First-principles data

We ran DFT (r2SCAN) on AlB2-type niobium diboride and found that its volume per atom is 9 Å³/atom.

We ran DFT (r2SCAN) on Sc2Au3Sb3 (Imm2) and found that its compression modulus is 84 GPa.

We ran DFT (r2SCAN) on Fe3Pd2SiSe12 (#15) and found that its magnetization M is 0.0 μB/atom.

When the (11-20) surface plane of Mg4CdSe5 (#156) is calculated with r²SCAN+rVV10, the IP is 6.2 eV.